WC run on Ca3SbBrCl2 (space group #123) (remark: doubtful: it includes the strain energy of another functional's geometry) finished: excess enthalpy over a mechanical mixture of Pm-3m Ca3SbBr3 and Pm-3m Ca3SbCl3 = 3.570 meV atom⁻¹